With r²SCAN, we obtain for an O atom (neighbours Zn at 2.02 Å (which has 4 O), In at 2.15 Å (6 O), In at 2.24 Å (6 O), In at 2.31 Å (5 O); 3.21 Å from the defect) at an O vacancy (charge +1; the missing O was bonded to 2 In and 1 Zn; nearest metals In at 2.1 Å, In at 2.1 Å, Zn at 2.7 Å, Zn at 3.6 Å and Zn at 3.7 Å) in low-density non-crystalline InGaZnO₄ (mass density 5.53 g/cm³) (remark: not checked against measurements; a learned potential made the glass; it may ionize in a larger cell; this form is never the stable one in HSE06) an isotropic ¹⁷O hyperfine constant a_iso of -41.8 MHz, a ¹⁷O hyperfine principal value (smallest in magnitude) of -35.2 MHz, an oxygen-17 principal hyperfine parameter A of intermediate magnitude of -35.3 MHz and a ¹⁷O hyperfine tensor eigenvalue of greatest magnitude of -54.8 MHz.